DFT results

| crystal | symmetry | system | functional | remark | result |
|---|---|---|---|---|---|
| NbTaC2 | P4/mmm | (110) surface, 6.7 Å film | PBEsol | - | electronic DOS in a window of about ±0.2 eV centered on the Fermi energy 0.409 states/eV per atom |
| TiVGe₄ | F222 | - | r2SCAN | - | electronic DOS in a window of about ±0.2 eV centered on the Fermi energy 0.424 states/eV per atom |
| FeCoPt2 | Pmmm | (110) surface, 6.5 Å film | PBEsol | - | electronic DOS in a window of about ±0.2 eV centered on the Fermi energy 1.022 states/eV per atom; spin polarization P close to the Fermi level -62.89 %; largest local magnetic moment (spin contribution) 3.039 Bohr magnetons |
| LiSc (100) surface | P4/nmm | 8.0 Å thick film | BLYP | - | electronic DOS in a window of about ±0.2 eV centered on the Fermi energy 1.157 states/eV per atom |
| ordered Ta₀.₅Nb₀.₅P (11-20) surface | P-6m2 | 5.0 Å thick film | r2SCAN | - | electronic DOS in a window of about ±0.2 eV centered on the Fermi energy 0.879 states/eV per atom |
| Fe2CoNi | Pmmm | - | RPBE | - | electronic DOS in a window of about ±0.2 eV centered on the Fermi energy 0.991 states/eV per atom; spin polarization P close to the Fermi level -69.55 %; largest local magnetic moment (spin contribution) 2.701 Bohr magnetons |
| YSc (11-20) surface | P-6m2 | 6.9 Å thick film | LDA | - | electronic DOS in a window of about ±0.2 eV centered on the Fermi energy 1.825 states/eV per atom |
| Co3Ru | P63/mmc | (0001) surface, 8.0 Å film | r2SCAN | - | electronic DOS in a window of about ±0.2 eV centered on the Fermi energy 0.894 states/eV per atom; spin polarization P close to the Fermi level 0.26 %; largest local magnetic moment (spin contribution) 1.849 Bohr magnetons |
| Ru₂Rh (001) surface | C2/c | 6.4 Å thick film | PBE | - | electronic DOS in a window of about ±0.2 eV centered on the Fermi energy 1.425 states/eV per atom |
| ZrTiCoSi2 | I-4m2 | (100) surface, 3.8 Å film | revPBE | - | electronic DOS in a window of about ±0.2 eV centered on the Fermi energy 0.939 states/eV per atom |
| NiAs-type chromium antimonide (10-10) surface | - | 13.7 Å thick film | PBE | - | electronic DOS in a window of about ±0.2 eV centered on the Fermi energy 0.465 states/eV per atom; spin polarization P close to the Fermi level 44.01 %; largest local magnetic moment (spin contribution) 3.516 Bohr magnetons |
| TiRhCoAl (110) surface | P4mm | 8.5 Å thick film | r2SCAN | doubtful | electronic DOS in a window of about ±0.2 eV centered on the Fermi energy 0.314 states/eV per atom |